Computed values

[r2SCAN on HSE06 geometries] monoclinic HfO2 (P21/c, No. 14), complex formed by Sc substituting for Hf and F substituting for O (ScHf–FO), charge +1, spin 1/2, on the O site with 3 Hf at a mean 2.08 Å, about C1 symmetry, nucleus: Hf with 7 O at 2.04 to 2.23 Å, 2.17 Å from the atom with the most spin (remark: the isotropic part lacks core polarization): isotropic ¹⁷⁷Hf hyperfine coupling a = -16.8 MHz, axial ¹⁷⁷Hf hyperfine coupling b (A∥ = a + 2b) = -0.60 MHz